- Sc2AlGe (Fm-3m), wavelength: 250, thickness: 10: GGA-PBEsol minimum plasma frequency over polarization directions 5.24 eV, optical reflectivity at a wavelength of 250 nm 44 %, localised surface plasmon Q factor (−ε1/ε2) for 250 nm light 0.20, CIELAB L* 83, a* value 2, b* 3
- TlNbOCl4 (C2, #5): HSE computed Eg (direct) 2.97 eV
- Sr2TiO3(TeO3) (R3): r2SCAN with independent particles and HSE06's gap independent-particle electronic dielectric constant 4.44, Abbe value 20.0, variation of the optical absorption onset with polarisation 0.02 eV, theoretical maximum solar cell efficiency for a film 500 nm thick 0.0 %, optical absorption coefficient α at 589 nm 0.00 per μm
- Pt2TeBr2 (I-4m2, #119), temperature: 300, carriers: electrons, doping: 19: r²SCAN AMSET electron mobility along the second-best axis at 300 K 26 cm2/V·s, electron deformation potential 1.5 eV, ε∞ (AMSET input) 7.5
- Pd3AuTl2Se (P4/nmm, #129): r2SCAN+rVV10 heat of formation -0.27 eV per atom
- Sr2GaSi3 (P-6m2, #187): r²SCAN computed band gap 0.00 eV
- Na4WO5 (P-1, #2): r2SCAN+rVV10 D_calc 5.05 g cm⁻³, formation energy with respect to competing phases -143 meV atom⁻¹, cohesion energy 4.92 eV per atom
- Na2ThTi3O9 (Pnma, #62): r²SCAN (remark: without LO-TO splitting) top zone-centre optical mode 936 1/cm
- rhombohedral CsGeCl3 (R3m): r²SCAN D_calc 3.20 g cm⁻³, formation energy with respect to competing phases -25 meV atom⁻¹, cohesion energy 3.23 eV per atom [experiment: CsGeCl3 (hexagonal): density = 3.15 g/cm³ (298 K)]
- BiSbCl2 (C2/m, #12): r2SCAN+D4 average volume per atom 31.3 A^3/atom
- Ba2SnBi2 (Imm2, #44): GGA-PBE heat of formation -0.72 eV per atom
- NaLi3I4 (P2_1, #4): r2SCAN+rVV10 average volume per atom 34.5 A^3/atom
- Ca3Pt2AuAs3 (P-6m2, #187): r2SCAN+rVV10 majority-minus-minority spin polarisation of the current 0.0 %, rms Fermi velocity 5.64 10⁵ m/s, lowest intraband plasma frequency over all polarization directions 0.99 eV, ρλ 19.0 10⁻¹⁶ Ω m², ρ × λ (best axis) 13.6 10⁻¹⁶ Ω m², resistivity × electron MFP, worst axis 97.6 10⁻¹⁶ Ω m²
- Cu2BeAl (Fm-3m, #225): r2SCAN, for the best-conducting or the mean polarisation lowest plasmon excitation energy (polarization-averaged or polarized along the best-conducting direction) 1.86 eV
- PbCdHf2O6 (R3, #146): r²SCAN average volume per atom 13.4 A^3/atom
- CaLa3N (Pm-3m, #221): r²SCAN average volume per atom 29.8 A^3/atom